DFT results

With r2SCAN+U, we obtain for Li7Co5O12 (P-1) a splitting between the top valence band and the next same-spin band of 0.12 eV.